At the a device simulation on DFT inputs level, Bi2Mg10Te7 (space group C2) (light: 520, lifetime: 1, gap: HSE06, bands: semilocal, hole mobility: 15) (remark: with an input set by hand) shows a hole mobility μp in the solar cell of 15.0 cm2/V·s.